First-principles data

m-HfO2(-111) fluorinated to 18.3 F atoms/nm², one impact of a neutral 25 eV Ne atom, incident along the normal, aimed at a point 0.1 Å from the highest Hf atom, on a line that passes 0.54 Å from F 1.8 Å above the top and 0.10 Å from Hf at the top, slab at 0 K, depths below the host's highest atom, negative above it | r²SCAN molecular dynamics (remark: one trajectory, not a mean) | change in potential energy ΔU at t = 0.8 fs 0.01 eV | change in potential energy ΔU at t = 5 fs 0.23 eV | change in potential energy ΔU at t = 9.3 fs 3.57 eV | change in potential energy ΔU at t = 13.5 fs 10.62 eV | change in potential energy ΔU at t = 16 fs 6.73 eV | change in potential energy ΔU at t = 24.8 fs 5.26 eV
bare a-Al2O3, one impact of a neutral 15 eV Ar atom, incident along the normal, on a line that passes 0.79 Å from O 0.6 Å below the top and 0.88 Å from Al 1.2 Å below the top, slab at 0 K, depths below the host's highest atom, negative above it | r²SCAN molecular dynamics (remark: the total energy wasn't well conserved; one trajectory, not a mean; a learned potential made the glass) | change in potential energy ΔU at t = 70.8 fs 6.63 eV | change in potential energy ΔU at t = 93.1 fs 6.40 eV | change in potential energy ΔU at t = 117.1 fs 6.64 eV | change in potential energy ΔU at t = 159.1 fs 6.59 eV | change in potential energy ΔU at t = 537.1 fs 2.40 eV